Calculated properties

| formula | system | method | remark | result |
|---|---|---|---|---|
| orthorhombic antipolar ZrO2 (space group No. 61, Pbca) containing silicon on 6.25% of its cation sites | on a (001) polar-phase template at +3% epitaxial strain, in its own energetically favored orientation, one Zr30Si2O64 quasirandom configuration | DFT-r2SCAN | not checked against measurements | energy relative to the monoclinic film 132.2 meV per formula unit |
| Ge-doped, O-deficient polar orthorhombic Pca2_1 ZrO2 with Ge on 3.12% of cation sites and uncompensated vacancies on 3.12% of O sites | σ = 0, single SQS configuration, Zr31GeO62 | r2SCAN+rVV10 | - | density 5.944 g/cm³; effective polar phonon frequency 305 cm-1 |
| a-InGaZnO4 (cooling rate 3 K/ps) | O atom (bonded to 1 In, 1 Ga and 1 Zn at 1.88 to 2.09 Å), non-defective cell, melt-quench realization 3 | LAK on r2SCAN geometries | such values missed their lab check; a learned potential made the glass | quadrupole coupling C_Q of ¹⁷O 3.94 MHz |
| diamond-cubic Ge | interstitial F, defect charge +1, lattice constants taken from experiment | DFT-r2SCAN | - | Bader charge of Ge (mean over 2 atoms 1.9 Å from the defect's centre) 0.41 e; Bader charge of Ge (mean over 2 atoms 3.1 Å from the defect's centre) 0.00 e; Bader charge of Ge (one atom 3.2 Å from the defect's centre) -0.01 e; Bader charge of Ge (one atom 3.3 Å from the defect's centre) -0.01 e; Bader charge of Ge (mean over 2 atoms 3.4 Å from the defect's centre) -0.02 e; Bader charge of Ge (mean over 2 atoms 3.9 Å from the defect's centre) 0.01 e |